Simulation summary

r²SCAN+rVV10 run on KSiIO₆ (P312, No. 149) finished: formation energy from the elements = -1.55 eV atom⁻¹
HSE06 run on KSiON (Cmce) finished: calculated band gap = 4.37 eV
r²SCANh run on W₄OsTe₁₁O₄₈ (P-1, No. 2) (remark: the magnetic order is undecided) finished: maximum local magnetic moment = 0.82 μB, saturation magnetic polarisation J_s = 0.03 T
r2SCAN run on Hf3B2Te (P63/mmc) (remark: with most of the surface rearranged) finished: mean surface energy of the equilibrium morphology = 1.42 J m⁻², Wulff area ratio A_{hkl}/A_total for the dominant form = 39 %, flatness of the minimum-surface-energy crystal shape = 1.76, Wulff shape elongation = 1, sphericity of the Wulff shape = 0.89, formation energy E_f of 5 nm NPs = -0.551 eV atom⁻¹
r2SCAN run on (211)-oriented SnNi₂As surface (Pbcm, No. 57) finished: r2SCAN molecular adsorption energy of H₂ = -0.17 eV
r2SCAN run on (001)-oriented Hg₃Ba₅O surface (P4/mmm, No. 123) (remark: on the second side of (001), next to Ba) finished: r2SCAN E_act for NH₃_ads dissociation = 1.01 eV, energy barrier for dissociating gaseous NH₃ on the surface (r²SCAN) = 0.49 eV, r2SCAN transition-state energy for NH₃ dissociation = 0.49 eV
r²SCAN+rVV10 run on Zn₃La₄Sb₈ (I-42m, No. 121) finished: average energy of a set of vacancies = 0.76 eV
derived from the study of a defect (r²SCAN, against HSE06's band edges), and from the study of self-trapping (r²SCAN, with the carrier's self-interaction removed) run on Ga₃ScO₆ (Cm, No. 8) finished: energy change on substituting a proton for a hole = -1.46 eV